Calculated properties

rhombohedral Ga2Al3P2As3 (R3m) was studied in PBEsol, where its lattice constant a equals 3.951 Å, its lattice constant c equals 48.36 Å, its density equals 3.863 g/cm³, its mean distance to the nearest neighbour equals 2.404 Å, its shortest distance from As to its first shell of neighbours equals 2.430 Å and its longest distance from As to its first shell of neighbours equals 2.457 Å.
Sr2ZrHfO6 (P4/mmm) (at 16 GPa) was studied in revPBE (remark: doubtful), where its hole mass (harmonic mean over directions) equals 1.191 m_e.
rhombohedral KRbCu2O3 (R-3m) was studied in PBE, where its formation energy equals -0.78 eV per atom.
Within optB88-vdW, rhombohedral BiSbSe2Te (R3m) is found to have a calculated band gap of 0.42 eV. As measured, BiSbSe2Te (phase not stated) has a band gap of 0.3 eV (single crystal, approximate, bulk gap of topological insulator).
Within PBE, hexagonal Mn3Co2Al3 (P-6m2) (in the unit cell of Mn3Ir2Al3) is found to have a mean distance to the nearest neighbour of 2.505 Å and a mean distance from the Co site to its 11 nearest neighbours of 2.660 Å.
tetragonal Mn2PCl (P4mm) was studied in LDA (remark: doubtful), where its density of states within about 0.4 eV of the Fermi level equals 0.863 states/eV per atom.
hexagonal chromium monocarbide (CrC) (P-6m2) (in the unit cell of WC) was studied in LDA, where its magnetic moment equals 0.00 μB per atom.
orthorhombic Fe5Co6Pt (Pmmm) (+5.4% [100]/[001] shear strain) was studied in LDA, where its density of states within about 0.4 eV of the Fermi level equals 1.058 states/eV per atom, its spin polarisation near the Fermi level equals -36.21 %, its largest spin moment on one atom equals 2.582 μB, its energy relative to the unstrained cell equals 14.04 meV/atom and its shear stress equals 7.587 GPa.
monoclinic Ti3SiO8 (C2/m) was studied in LDA, where its calculated band gap equals 1.41 eV.
tetragonal HfPbO4 (P-4m2) (in the unit cell of HfZrO4) was studied in PBE (remark: doubtful), where its mean electronic relative permittivity equals 6.753.
Within PBE, hexagonal Zr2NCl (P-6m2) is found to have a volume of 15.2 Å³ per atom.
Sr2TiSnO6 (P4/mmm) (+0.5% uniaxial strain along [100]) was studied in PBEsol, where its energy relative to the unstrained cell equals 0.204 meV/atom and its uniaxial stress, positive in tension equals 1.251 GPa.